First-principles data

orthorhombic VPd₄Au₃ (Fmmm, #69) / vdW-DF2 (remark: doubtful: it includes the strain energy of another functional's geometry) / formation energy from the elements: -0.02 eV per atom